Calculations on V_As with 2 F added near the interface of Al2O3 on Ga-terminated GaAs(001) (interface 1 (cation-terminated upper (001) face of GaAs under Al2O3), 1.7 Å into GaAs) with r2SCAN (remark: one site in one model; a metastable level in HSE06; the same calculation in HSE06 missed its lab check) yield a transition level above valence band of GaAs (+1/0) of 0.64 eV and a transition level above valence band of GaAs (0/-1) of 0.48 eV.